Simulation summary

compound, symmetry, theory, result
La₃NTe₃, "P2₁/c, no. 14", r2SCAN+rVV10, electron occupation of the 5d subshell per lanthanum atom 1.8; occupied La 5d band centre relative to the VBM -2.62 eV; electron occupation of the 4f subshell per lanthanum atom 0.2; occupied La 4f band centre relative to the VBM -1.44 eV; electron occupation of the 2p subshell per nitrogen atom 3.8; occupied N 2p band centre relative to the VBM -1.99 eV
Rb₂LiGdCl₆, "Fm-3m, no. 225", r2SCAN+rVV10, ⟨q_Bader⟩(Rb) 0.89 e; ⟨q_Bader⟩(Li) 0.91 e; ⟨q_Bader⟩(Gd) 2.07 e; ⟨q_Bader⟩(Cl) -0.79 e
CePtAl₄Ge₂, "R-3m, no. 166", DFT (r2SCAN), Fermi-level density of states 0.26 per eV per atom
MgTi₄SnC₂, "P-6m2, no. 187", DFT (r2SCAN), mean energy of the filled carbon 2p states measured from the Fermi level -3.59 eV